DFT results

Task: estimate the r2SCAN+D3(BJ) result for TiPtS3Te (Cm).
Answer: a-axis length 12.94 Å, unit-cell parameter b 3.554 Å, unit cell dimension c 5.998 Å, ρ 6.216 g/cm3, mean nearest-neighbor separation 2.403 Å and average distance d_avg from Te to the 3 nearest atoms 2.704 Å

Task: estimate the HSE06 result for the (110) face of PdSc₂Zn₆ (C2/m, No. 12) (9.5 Å film).
Answer: mean density of states in a window of roughly ±0.2 eV centred on EF 0.375 states/eV per atom

Q: What does HSE06 give for the (0001) face of Sn₂V (P6₂22, No. 180) (4.9 Å film)?
A: The computed bandgap energy is 0.0 eV.

Task: estimate the vdW-DF3-opt1 result for v_Si (q = 0) (site 3 of 7) in CSi₇Sn₈ (P1, No. 1) (32-atom cell, from the pure elements) (remark: doubtful: it includes the strain energy of another functional's geometry).
Answer: formation energy -0.1 eV

Task: estimate the HSE06 result for AgBiNi₃Pd₃ (Amm2, No. 38).
Answer: computed bandgap energy 0.0 eV

Task: estimate the PBEsol+DMFT result for v_Ge (q = 0) in Fe₅Ge (P3̄m1, No. 164) (36-atom cell).
Answer: maximum dynamically screened moment of a d shell in the paramagnetic state 2.341 μ_B and largest instantaneous d-shell moment m_inst 2.622 μ_B

Task: estimate the sX-LDA result for a thin (010)-oriented layer of O₅Sr₂Zn₃ (about 8 Å thick (on the ordered crystal's own axes), with Hg for the outermost Zn).
Answer: computed direct gap Eg,dir 2.014 eV

Q: What does r2SCAN+rVV10 give for the (110) surface of Pb2Ti3O8 (C2/m) (10.6 Å film)?
A: The CBM depth below vacuum is 3.0 eV.

Q: What does r2SCAN+D3(BJ)-ATM give for a neutral F interstitial in CsClF6 (R-3) (24-atom cell)?
A: The total magnetization of the cell is 1 μ_B and the maximum local spin moment is 0.499 μ_B.

Task: estimate the rMS-RPBEl result for a freestanding sheet of chromium selenide bromide (CrSeBr) (P3m1, No. 156) (2 layers) (remark: doubtful).
Answer: VBM depth below vacuum 5.2 eV

Task: estimate the HSE06 result for SbSn₃Y₂ (I4₁/amd, No. 141).
Answer: mean density of states in a window of roughly ±0.4 eV centred on EF 0.306 states/eV per atom

Q: What does HSE06 give for Y_Mg in NiAs-type magnesium telluride (1 in 18) (remark: doubtful)?
A: The total magnetization of the cell is 0.500 μ_B and the maximum local spin moment is 0.154 μ_B.